Simulation summary

Formula; System; Method; Remark; NQCC C_Q for Ga-71 [MHz]; Electric field gradient asymmetry parameter
amorphous InGaZnO4 quenched at 270 K/ps; "Ga atom (bonded to 4 O; 3.96 Å from the defect) at interstitial H (charge -1; as a hydroxyl; nearest metals Zn at 2.5 Å, Ga at 2.8 Å, In at 2.9 Å, Zn at 3.0 Å and Ga at 3.1 Å)"; DFT (r2SCAN); "such values missed their lab check; a learned potential made the glass; metals trap two of the electrons, and in HSE06 such forms are almost never as stable as charge +1; includes a lasting rearrangement of the glass"; -21.8; 0.77